Computed values

monoclinic Cr3O4(OH)2 (Cm); r2SCAN; E_form -1.95 eV/atom